Calculated properties

When potassium on the indium site (K(In)) in bixbyite In2O3 (space group Ia-3, No. 206) (at the 8a Wyckoff position with 6 O nearest neighbours, average distance 2.18 Å) is calculated with r2SCAN with HSE06 band edges + a polaron self-interaction correction, the zero-phonon line (ZPL) for electron capture at q = -1 is 1.14 eV, the E_rel (e⁻ capture at q = -1) is 0.87 eV, the avg. phonon energy (e⁻ capture at q = -1) is 47 meV, the lower bound to the Huang-Rhys S factor for electron capture at a centre in charge state -1 is 18.4 and the classical barrier for nonradiative electron capture in the -1 charge state is 0.02 eV.
When copper in an interstitial position (Cu(i)) in Pb2ZrTiO6 (space group R3m, No. 160) is calculated with DD-RSH-CAM (remark: a lower state may be missing; this method missed its lab check on levels), the zero-phonon energy for hole capture at a centre of charge +1 is 2.97 eV, the E_rel (h⁺ capture at q = +1) is 1.34 eV, the mean phonon energy of the q → q + 1 hole-capture transition with q = +1 is 52 meV, the classical hole capture barrier from the configuration coordinate diagram (initial charge +1) is 0.50 eV, the PL peak position for radiative hole capture by the +1 charge state is 1.63 eV and the free-to-bound emission linewidth at 300 K (hole capture in charge state +1) is 0.71 eV.
When Ni on Si's site in Si2ON2 (space group Cmc21) is calculated with DFT-HSE06 (remark: this method missed its lab check on levels), the zero-phonon energy for hole capture at a centre of charge -2 is 3.38 eV, the E_rel (h⁺ capture at q = -2) is 0.91 eV, the mean phonon energy of the q → q + 1 hole-capture transition with q = -2 is 93 meV, the lower bound on the HR factor for hole capture at charge -2 is 9.8, the classical hole capture barrier from the configuration coordinate diagram (initial charge -2) is 1.67 eV and the PL peak position for radiative hole capture by the -2 charge state is 2.47 eV.
When strontium on the zirconium site (Sr(Zr)) in baddeleyite (ZrO2) is calculated with r2SCAN with HSE06 band edges + a polaron self-interaction correction (remark: a charge may not be stable), the zero-phonon line (ZPL) for electron capture at q = -1 is 3.92 eV, the E_rel (e⁻ capture at q = -1) is 1.29 eV, the avg. phonon energy (e⁻ capture at q = -1) is 66 meV, the lower bound to the Huang-Rhys S factor for electron capture at a centre in charge state -1 is 19.6, the classical barrier for nonradiative electron capture in the -1 charge state is 1.34 eV and the emission linewidth at 300 K for electron capture by the -1 charge state is 0.74 eV.
When antimony on the dysprosium site (Sb(Dy)) in C-type Dy2O3 (at the 8a Wyckoff position with 6 O nearest neighbours, average distance 2.28 Å) is calculated with r2SCAN with HSE06 band edges, the zero-phonon energy for hole capture at a centre of charge 0 is 2.78 eV, the E_rel (h⁺ capture at q = 0) is 1.19 eV, the mean phonon energy of the q → q + 1 hole-capture transition with q = 0 is 52 meV, the lower bound on the HR factor for hole capture at charge 0 is 23.0, the classical hole capture barrier from the configuration coordinate diagram (initial charge 0) is 0.53 eV and the free-to-bound emission linewidth at 300 K (hole capture in charge state 0) is 0.67 eV.
When barium on the germanium site (Ba(Ge)) in GeSi3 (space group P-4m2, No. 115) (alloy with ordered site occupancies) is calculated with r2SCAN with HSE06 band edges (remark: this method missed its lab check on levels), the zero-phonon energy for hole capture at a centre of charge -1 is 0.60 eV, the E_rel (h⁺ capture at q = -1) is 0.09 eV, the mean phonon energy of the q → q + 1 hole-capture transition with q = -1 is 29 meV, the lower bound on the HR factor for hole capture at charge -1 is 3.1, the classical hole capture barrier from the configuration coordinate diagram (initial charge -1) is 0.73 eV and the free-to-bound emission linewidth at 300 K (hole capture in charge state -1) is 0.17 eV.
We ran r2SCAN with HSE06 band edges on nickel on the aluminum site (Ni(Al)) in cubic AlP (remark: this method missed its lab check on levels) and found that its zero-phonon energy for hole capture at a centre of charge -1 is 1.15 eV, its E_rel (h⁺ capture at q = -1) is 0.20 eV, its mean phonon energy of the q → q + 1 hole-capture transition with q = -1 is 37 meV, its lower bound on the HR factor for hole capture at charge -1 is 5.3, its classical hole capture barrier from the configuration coordinate diagram (initial charge -1) is 1.15 eV and its free-to-bound emission linewidth at 300 K (hole capture in charge state -1) is 0.26 eV.
When copper on the magnesium site (Cu(Mg)) in MgO is calculated with r2SCAN with HSE06 band edges (remark: this method missed its lab check on levels), the zero-phonon energy for hole capture at a centre of charge -1 is 3.86 eV, the E_rel (h⁺ capture at q = -1) is 1.25 eV, the mean phonon energy of the q → q + 1 hole-capture transition with q = -1 is 67 meV, the lower bound on the HR factor for hole capture at charge -1 is 18.6, the classical hole capture barrier from the configuration coordinate diagram (initial charge -1) is 1.36 eV and the free-to-bound emission linewidth at 300 K (hole capture in charge state -1) is 0.74 eV.
When titanium on the indium site (Ti(In)) in In3AlAs4 (space group P-43m, No. 215) (alloy with ordered site occupancies) is calculated with DFT-HSE06 (remark: this method missed its lab check on levels), the zero-phonon line (ZPL) for electron capture at q = +1 is 0.66 eV.
When aluminum in an interstitial position (Al(i)) in α-quartz GeO2 (space group P3_121, No. 152) is calculated with r2SCAN with HSE06 band edges (remark: a lower state may be missing), the zero-phonon line (ZPL) for electron capture at q = +2 is 2.86 eV, the E_rel (e⁻ capture at q = +2) is 1.13 eV, the avg. phonon energy (e⁻ capture at q = +2) is 46 meV, the lower bound to the Huang-Rhys S factor for electron capture at a centre in charge state +2 is 24.4, the classical barrier for nonradiative electron capture in the +2 charge state is 0.66 eV and the emission linewidth at 300 K for electron capture by the +2 charge state is 0.64 eV.
We ran DFT-HSE06 on titanium on the aluminum site (Ti(Al)) in AlAs (remark: this method missed its lab check on levels) and found that its zero-phonon line (ZPL) for electron capture at q = +1 is 1.44 eV, its E_rel (e⁻ capture at q = +1) is 0.18 eV, its avg. phonon energy (e⁻ capture at q = +1) is 38 meV, its lower bound to the Huang-Rhys S factor for electron capture at a centre in charge state +1 is 4.8, its classical barrier for nonradiative electron capture in the +1 charge state is 2.15 eV and its vertical emission energy for radiative electron capture by the +1 state is 1.26 eV.
We ran r2SCAN+rVV10 with HSE06 band edges on C on As's site in monoclinic As2Se3 (space group P21/c) (on the 4e site with 3 Se neighbours at a mean 2.42 Å) (remark: this method missed its lab check on levels) and found that its zero-phonon energy for hole capture at a centre of charge -1 is 1.41 eV, its E_rel (h⁺ capture at q = -1) is 0.16 eV, its mean phonon energy of the q → q + 1 hole-capture transition with q = -1 is 33 meV, its classical hole capture barrier from the configuration coordinate diagram (initial charge -1) is 2.42 eV and its free-to-bound emission linewidth at 300 K (hole capture in charge state -1) is 0.23 eV.
When titanium on the scandium site (Ti(Sc)) in ScAl7N8 (space group Cm, No. 8) (alloy with ordered site occupancies) is calculated with DFT-HSE06 (remark: this method missed its lab check on levels), the zero-phonon energy for hole capture at a centre of charge 0 is 3.84 eV, the E_rel (h⁺ capture at q = 0) is 0.88 eV, the mean phonon energy of the q → q + 1 hole-capture transition with q = 0 is 88 meV, the lower bound on the HR factor for hole capture at charge 0 is 10.0, the classical hole capture barrier from the configuration coordinate diagram (initial charge 0) is 2.50 eV and the PL peak position for radiative hole capture by the 0 charge state is 2.96 eV.
We ran DFT-HSE06 on zinc on the aluminum site (Zn(Al)) in InAl7N8 (space group Cm, No. 8) (ordered compound, not a random alloy, Wyckoff site 4b, 4 × N at d_avg = 1.90 Å) (remark: not checked against measurements) and found that its zero-phonon line (ZPL) for electron capture at q = 0 is 3.66 eV, its E_rel (e⁻ capture at q = 0) is 0.46 eV, its avg. phonon energy (e⁻ capture at q = 0) is 73 meV, its lower bound to the Huang-Rhys S factor for electron capture at a centre in charge state 0 is 6.3, its classical barrier for nonradiative electron capture in the 0 charge state is 5.59 eV and its vertical emission energy for radiative electron capture by the 0 state is 3.20 eV.
We ran DFT-HSE06 on cobalt in an interstitial position (Co(i)) in tungstenite (WS2) (space group P6_3/mmc, No. 194) (remark: a lower state may be missing; this method missed its lab check on levels) and found that its zero-phonon energy for hole capture at a centre of charge 0 is 1.08 eV, its E_rel (h⁺ capture at q = 0) is 0.19 eV, its mean phonon energy of the q → q + 1 hole-capture transition with q = 0 is 36 meV, its lower bound on the HR factor for hole capture at charge 0 is 5.4, its classical hole capture barrier from the configuration coordinate diagram (initial charge 0) is 1.01 eV and its PL peak position for radiative hole capture by the 0 charge state is 0.88 eV.
When boron in an interstitial position (B(i)) in zinc blende SiC is calculated with DD-RSH-CAM (remark: a lower state may be missing; a charge may not be stable; this method missed its lab check on levels), the zero-phonon energy for hole capture at a centre of charge +2 is 1.53 eV, the E_rel (h⁺ capture at q = +2) is 0.74 eV, the mean phonon energy of the q → q + 1 hole-capture transition with q = +2 is 69 meV, the lower bound on the HR factor for hole capture at charge +2 is 10.7, the classical hole capture barrier from the configuration coordinate diagram (initial charge +2) is 0.21 eV and the PL peak position for radiative hole capture by the +2 charge state is 0.79 eV.
We ran r2SCAN with HSE06 band edges on interstitial Ti in alpha-AlF3 (space group R-3c) (remark: a lower state may be missing; an unsure finite-size correction) and found that its zero-phonon line (ZPL) for electron capture at q = +3 is 6.94 eV, its E_rel (e⁻ capture at q = +3) is 1.61 eV, its avg. phonon energy (e⁻ capture at q = +3) is 69 meV, its lower bound to the Huang-Rhys S factor for electron capture at a centre in charge state +3 is 23.4, its classical barrier for nonradiative electron capture in the +3 charge state is 4.41 eV and its emission linewidth at 300 K for electron capture by the +3 charge state is 0.84 eV.
We ran DD-RSH-CAM on tungsten on the boron site (W(B)) in h-BN (space group P6_3/mmc, No. 194) and found that its zero-phonon energy for hole capture at a centre of charge 0 is 3.90 eV, its E_rel (h⁺ capture at q = 0) is 0.83 eV, its mean phonon energy of the q → q + 1 hole-capture transition with q = 0 is 100 meV, its lower bound on the HR factor for hole capture at charge 0 is 8.2, its classical hole capture barrier from the configuration coordinate diagram (initial charge 0) is 2.86 eV and its PL peak position for radiative hole capture by the 0 charge state is 3.07 eV.
We ran DD-RSH-CAM on silicon on the gallium site (Si(Ga)) in GaP (remark: not converged with the cell's size; this method missed its lab check on levels) and found that its zero-phonon energy for hole capture at a centre of charge 0 is 2.10 eV, its E_rel (h⁺ capture at q = 0) is 0.16 eV, its mean phonon energy of the q → q + 1 hole-capture transition with q = 0 is 39 meV, its lower bound on the HR factor for hole capture at charge 0 is 4.2, its classical hole capture barrier from the configuration coordinate diagram (initial charge 0) is 5.72 eV and its PL peak position for radiative hole capture by the 0 charge state is 1.94 eV.
When Nb on Bi's site in Aurivillius-phase SrBi2Ta2O9 (space group Cmc21) is calculated with r2SCAN with HSE06 band edges + a polaron self-interaction correction, the zero-phonon energy for hole capture at a centre of charge +1 is 3.32 eV, the E_rel (h⁺ capture at q = +1) is 0.89 eV, the mean phonon energy of the q → q + 1 hole-capture transition with q = +1 is 69 meV, the lower bound on the HR factor for hole capture at charge +1 is 13.0, the classical hole capture barrier from the configuration coordinate diagram (initial charge +1) is 1.65 eV and the free-to-bound emission linewidth at 300 K (hole capture in charge state +1) is 0.63 eV.
When W on Ga's site in wurtzite GaN (space group P63mc) is calculated with DFT-HSE06, the zero-phonon line (ZPL) for electron capture at q = +3 is 1.75 eV, the E_rel (e⁻ capture at q = +3) is 0.58 eV, the avg. phonon energy (e⁻ capture at q = +3) is 91 meV, the lower bound to the Huang-Rhys S factor for electron capture at a centre in charge state +3 is 6.3, the classical barrier for nonradiative electron capture in the +3 charge state is 0.59 eV and the vertical emission energy for radiative electron capture by the +3 state is 1.17 eV.
We ran DD-RSH-CAM on lead on a lattice site (Pb(C)) in C (space group Fd-3m, No. 227) (remark: not converged with the cell's size) and found that its zero-phonon line (ZPL) for electron capture at q = +1 is 5.11 eV, its E_rel (e⁻ capture at q = +1) is 0.19 eV, its avg. phonon energy (e⁻ capture at q = +1) is 145 meV, its lower bound to the Huang-Rhys S factor for electron capture at a centre in charge state +1 is 1.3, its classical barrier for nonradiative electron capture in the +1 charge state is 31.86 eV and its vertical emission energy for radiative electron capture by the +1 state is 4.92 eV.
When fluorine in an interstitial position (F(i)) in ZnInGaO4 (space group R3m, No. 160) is calculated with DFT-HSE06 (remark: a lower state may be missing; this method missed its lab check on levels), the zero-phonon line (ZPL) for electron capture at q = 0 is 1.97 eV and the E_rel (e⁻ capture at q = 0) is 2.31 eV.
We ran DD-RSH-CAM on lanthanum on the zirconium site (La(Zr)) in HfZrO4 (space group P2_1, No. 4) (alloy with ordered site occupancies) (remark: this method missed its lab check on levels) and found that its zero-phonon line (ZPL) for electron capture at q = 0 is 5.29 eV, its E_rel (e⁻ capture at q = 0) is 1.61 eV, its avg. phonon energy (e⁻ capture at q = 0) is 73 meV, its lower bound to the Huang-Rhys S factor for electron capture at a centre in charge state 0 is 22.2, its classical barrier for nonradiative electron capture in the 0 charge state is 2.11 eV and its vertical emission energy for radiative electron capture by the 0 state is 3.68 eV.